{"compound": "TiMn2Ga", "space_group": "Fm-3m", "method": "MGGAC", "remark": "doubtful", "electronic density of states near the Fermi level (within about 0.2 eV) [states/eV per atom]": 0.678, "mean carrier speed at the Fermi energy [10⁵ m/s]": 4.305, "spin polarisation near the Fermi level [%]": -30.55, "largest atomic spin magnetic moment [μB]": 3.383}
{"compound": "LaTi2CoPd", "space_group": "I4mm", "method": "MS-B86bl", "electronic density of states near the Fermi level (within about 0.2 eV) [states/eV per atom]": 0.780}
{"compound": "Hf2NbSb", "space_group": "P4/mmm", "method": "rVV10", "electronic density of states near the Fermi level (within about 0.2 eV) [states/eV per atom]": 0.657, "mean carrier speed at the Fermi energy [10⁵ m/s]": 4.169}
{"compound": "YRuIr", "space_group": "Imma", "system": "biaxially strained by +3% in the (001) plane", "method": "OFR2", "electronic density of states near the Fermi level (within about 0.2 eV) [states/eV per atom]": 1.027}
{"compound": "Ti2RhPdGa2", "space_group": "P-6m2", "method": "r2SCAN meta-GGA", "electronic density of states near the Fermi level (within about 0.2 eV) [states/eV per atom]": 0.495, "Drude plasma energy ħω_p averaged over directions [eV]": 4.297, "intraband plasma energy for polarisation parallel to the basal plane [eV]": 3.656, "intraband plasma energy for polarisation parallel to the c axis [eV]": 5.354, "orientation-averaged ρλ product [10⁻¹⁶ Ω m²]": 12.99, "ρ0λ within the basal plane [10⁻¹⁶ Ω m²]": 17.80}
{"compound": "RuCo2Ga", "space_group": "Fm-3m", "system": "cell parameters taken from FeCo2Ga", "method": "WC", "electronic density of states near the Fermi level (within about 0.2 eV) [states/eV per atom]": 0.860, "mean carrier speed at the Fermi energy [10⁵ m/s]": 2.717, "spin polarisation near the Fermi level [%]": -28.73, "largest atomic spin magnetic moment [μB]": 1.393}
{"compound": "AuInSb", "space_group": "P3m1", "method": "r2SCAN meta-GGA", "electronic density of states near the Fermi level (within about 0.2 eV) [states/eV per atom]": 0.467, "mean carrier speed at the Fermi energy [10⁵ m/s]": 10.72, "Drude plasma energy ħω_p averaged over directions [eV]": 8.041, "intraband plasma energy for polarisation parallel to the basal plane [eV]": 8.018, "intraband plasma energy for polarisation parallel to the c axis [eV]": 8.088, "orientation-averaged ρλ product [10⁻¹⁶ Ω m²]": 8.937}
{"compound": "MgY3N", "space_group": "Pmmm", "method": "HSE12s", "electronic density of states near the Fermi level (within about 0.2 eV) [states/eV per atom]": 0.609}
{"compound": "BaMn2SbAs", "space_group": "I4mm", "method": "DFT-LDA", "remark": "not the ground state", "electronic density of states near the Fermi level (within about 0.2 eV) [states/eV per atom]": 0.789, "spin polarisation near the Fermi level [%]": -16.72, "largest atomic spin magnetic moment [μB]": 1.911}
{"compound": "PtAu", "space_group": "P63/mmc", "method": "HSE06 hybrid DFT", "electronic density of states near the Fermi level (within about 0.2 eV) [states/eV per atom]": 0.380, "mean carrier speed at the Fermi energy [10⁵ m/s]": 9.167}
{"compound": "RuSn", "space_group": "P63/mmc", "method": "HISS", "electronic density of states near the Fermi level (within about 0.2 eV) [states/eV per atom]": 0.391, "mean carrier speed at the Fermi energy [10⁵ m/s]": 7.696}
{"compound": "AlB2", "space_group": "P6/mmm", "system": "+1.2% uniaxial strain parallel to [11-20]", "method": "DFT-LDA", "electronic density of states near the Fermi level (within about 0.2 eV) [states/eV per atom]": 0.122, "strain-induced change in total energy [meV/atom]": 2.102, "applied uniaxial stress (σ > 0 for tension) [GPa]": 6.737}
{"compound": "Cu3Ge", "space_group": "Pm-3m", "method": "mBEEF", "electronic density of states near the Fermi level (within about 0.2 eV) [states/eV per atom]": 0.305, "mean carrier speed at the Fermi energy [10⁵ m/s]": 10.20}
{"compound": "Sr2Ru4Ge2AsP", "space_group": "Amm2", "method": "r2SCAN meta-GGA", "remark": "doubtful", "electronic density of states near the Fermi level (within about 0.2 eV) [states/eV per atom]": 0.424}
{"compound": "Fe3Al", "space_group": "Fm-3m", "system": "biaxially strained by +2% in the (001) plane", "method": "WC", "electronic density of states near the Fermi level (within about 0.2 eV) [states/eV per atom]": 0.948, "mean carrier speed at the Fermi energy [10⁵ m/s]": 2.590, "spin polarisation near the Fermi level [%]": -45.47, "largest atomic spin magnetic moment [μB]": 2.387, "experiment": "unstrained Fe3Al (Fm-3m): ordered moment = 2.14 μB (for Fe, Fe I site)"}
{"compound": "LiNbO3-type NiPbO3", "method": "DFT-LDA", "remark": "doubtful: the cells may be in different spin or electronic states, so their differences needn't come from the stated change", "electronic density of states near the Fermi level (within about 0.2 eV) [states/eV per atom]": 0.444}